DFT results

Formula, Space group, Case, Method, Result
K2As4S7, #15, -, PET-OMAD-S (machine-learned potential), VRH shear modulus G 10.34 GPa; VRH Young's modulus 26.34 GPa; VRH Poisson's ratio 0.274; longitudinal sound velocity vl (polycrystalline) 3.245 km/s; isotropic aggregate VS 1.810 km/s; Debye temperature (elastic) 206.9 K
TlSbO2, #99, -1.5% biaxial strain in the (001) plane, PBE+D3(BJ), computed bandgap 1.0 eV